Calculations on *CH3CHCHC → *CH3CCHC + *H over Rh(111) with harmonic transition-state theory on r2SCAN+rVV10//rev-vdW-DF2 (remark: the same calculation in rev-vdW-DF2 missed its lab check on barriers; the slab's lower magnetic state isn't used) yield a log10(kf/s⁻¹) at 200 °C of 9.2, a log10(kf/s⁻¹) at 300 °C of 10.0, a log10(kf/s⁻¹) at 400 °C of 10.5 and a log10 of the reverse rate constant in s⁻¹ at 300 °C, per site at unit coverages of 7.6.

With harmonic transition-state theory on RPBE//rev-vdW-DF2, we obtain for the elementary step cyclo[CH2CH2CH2CH2CH]* → cyclo[CH2CH2CH2CHCH]* + H* on the Mo(321) surface a log10(kf/s⁻¹) at 200 °C of 11.3, a log10(kf/s⁻¹) at 300 °C of 11.6, a log10(kf/s⁻¹) at 400 °C of 11.8 and a log10 of the reverse rate constant in s⁻¹ at 300 °C, per site at unit coverages of 8.0.